With ωB97M(2) with measured sublimation enthalpies and rev-vdW-DF2's formation energy of the solid, we obtain for the reaction 1/2 [RuF5]2(g) + 9/2 SiH3Cl(g) → RuSi(s) + 5/4 SiF4(g) + 9/4 SiCl2(g) + 27/4 H2(g) (remark: the same calculation in ωB97M-V missed its lab check) a heat of reaction at 298 K (ΔH) of -9.28 eV.

With r2SCAN+rVV10//rev-vdW-DF2, we obtain for Mo(CO)5 adsorbed on the Si-terminated (10-11) surface of hexagonal MoSi2 (remark: the same calculation in rev-vdW-DF2 missed its lab check; the surface itself rearranges) a formation energy referenced to solid Mo and gas-phase CH4, H2O and H2 of 9.10 eV.

Calculations on the etch step *Hf + *OH + HF(g) → *Hf-F + H2O(g) (HF turning OH into H2O; once the site has reacted with 1 HF) on clean monoclinic HfO2(001) surface (cell area 1.06 nm²) with transition-state theory on ωB97M-V//r2SCAN+rVV10 (remark: not checked against measurements; a lower path may exist; the products lie above the transition state; the surface is metastable, as it has a lower form) yield a log10 of the rate in s⁻¹ at which a free site reacts over the barrier with the gas at 1 Torr, 250 °C of 3.1, a log10 of the rate in s⁻¹ at which a free site reacts over the barrier with the gas at 1 Torr, 600 °C of 2.9, a log10 of the surface reaction rate constant in s⁻¹ at 25 °C, from the adsorbed state of 1.3, a log10 of the surface reaction rate constant in s⁻¹ at 250 °C, from the adsorbed state of 6.3 and a log10 of the surface reaction rate constant in s⁻¹ at 600 °C, from the adsorbed state of 8.9.

With RPBE//rev-vdW-DF2, we obtain for the (001) surface of Si2W (space group I4/mmm) (outer planes as cut: Si/Si/W/Si at depths of 0.0/1.3/2.6/3.9 Å, axes: 3.2 × 3.2 × 7.9 Å) (remark: not checked against measurements) a specific surface energy (at mid-range chemical potentials) of 2.64 J m⁻².

With HSE06, we obtain for Mo_i in monoclinic As2Se3 (space group P2_1/c) (remark: a lower state may be missing; less sure for a partly filled d or f shell; a charge may not be stable; this method missed its lab check) an acceptor level (1-/0) above Ev of 1.39 eV, an acceptor level (1-/0) below Ec of 0.66 eV, a double acceptor level (2-/1-) above Ev of 1.62 eV and a double acceptor level (2-/1-) below Ec of 0.44 eV.

With r2SCAN, we obtain for polar orthorhombic Hf0.5Zr0.5O2 (space group Pca2₁) (-2% biaxial strain relative to the polar phase's (001) plane, lowest-energy orientation for this phase, one Hf16Zr16O64 SQS cell) (remark: not checked against measurements) an energy above the polar Pca2_1 film of -22.2 meV per formula unit.

With r2SCAN+rVV10//rev-vdW-DF2, we obtain for SiCl3N(CH3)2* → N(CH3)2* + SiCl3* on Si-terminated C54-TiSi2(111) (remark: the same calculation in rev-vdW-DF2 missed its lab check; only an estimate, as no saddle converged) an activation barrier relative to the adsorbed reactant of 1.41 eV and an ETS − E(gas-phase reactant) of 0.74 eV.

With DD-RSH-CAM, we obtain for Cl_i in normal spinel Al2MgO4 (remark: the guest may have taken a host atom's site) a nearest-neighbour distance dNN of Cl (neighbour: Al), charge 0 of 2.30 angstrom and a nearest-neighbour distance dNN of Cl (neighbour: Al), charge -1 of 2.30 angstrom.